formula; symmetry; case; functional; remark; formation energy [eV/atom]; measured
CoLaPoO6; P312; -; PBEsol; -; -1.66; -
Al2Ga3InN6; P31m; -; PBEsol; -; -0.78; -
ZrSrO3; C2/c; -; PBEsol; -; -3.27; ZrSrO3 (Pnma): formation enthalpy = -1767.3 kJ/mol (298 K)
CuAg3; P4/nmm; -; SevenNet-0 (machine-learned potential); -; 0.03; -
CrW2TiN2; P4mm; -; r²SCAN; -; -0.68; -
AlRe8Ti3; P3m1; -; OFR2; doubtful: it includes the strain energy of another functional's geometry; -0.16; -
Ni5Pd2Co2; C2/m; -; HSE06; doubtful: it relaxed to a cell whose proportions differ from the given one's by over 8%; -0.21; -
Mg6STeSe4; C2/m; -; HSE06; -; -1.33; -
CuBiSrS2Te; Cmcm; -; PBEsol; -; -0.80; -
GaAl5In2Se4S4; Cm; -; r²SCAN+D3(BJ); -; -0.84; -
Au3PdLu; Cm; -; PBEsol; -; -0.64; -
ZnCu2IrSc4; R-3m; -; MACE-MPA-0 (machine-learned potential); -; -0.52; -
InAu4Pd; C2/m; -; r²SCAN+SOC; doubtful: it includes the strain energy of another functional's geometry; -0.19; -
CoMgAs; Pnma; -; r²SCAN-L; doubtful: it includes the strain energy of another functional's geometry; -0.35; -
Ga2GeS; I-42d; -; r²SCAN; -; -0.38; -
CuIr2Nb; I4/mmm; -; HSE06; doubtful: it includes the strain energy of another functional's geometry; -0.48; -
ThCsS2F; P21/m; -; PBEsol; -; -2.37; -
CuPtPd5Co4Fe; Pm; -; MACE-MPA-0 (machine-learned potential); -; -0.01; -
Bi8Pt4PdNi3; P-3m1; -; r²SCAN; -; -0.17; -
PdFe2B2; P4/mbm; -; rMS-RPBEl; -; -0.14; -
Mn2NbHf; P4/mmm; -; MACE-MPA-0 (machine-learned potential); -; -0.18; -
Mg4SiGeO8; Pmc21; -; OFR2; doubtful: it includes the strain energy of another functional's geometry; -2.62; -
CoNaF3; Pnma; -; HSE06; not the ground state; -2.69; -
MgCu4Bi; F-43m; -; HSE06; -; -0.06; -
Pb2BaC2O6F2; R-3m; -; BEEF-vdW; doubtful: it includes the strain energy of another functional's geometry; -2.05; -
Ti4Mo; I4/m; -; r²SCAN; -; -0.04; -
Mg5S3TeSe; Imm2; -; LDA; doubtful: it includes the strain energy of another functional's geometry; -1.33; -
Ni6Rh3V2Ta; C2/m; -; PBEsol; -; -0.35; -
TiNb2Se6; C2/m; nanosheet, 1 ML; MS-PBEl; doubtful: it includes the strain energy of another functional's geometry; -0.91; -
Mo2Nb2S3Se5; Cm; -; r²SCAN+rVV10; -; -0.99; -
InRh3Mg2; P4/mmm; -; rev-vdW-DF2; doubtful: it includes the strain energy of another functional's geometry; -0.23; -
SnAg3La4; I4/mmm; -; vdW-DF3-opt2; doubtful: it includes the strain energy of another functional's geometry; -0.40; -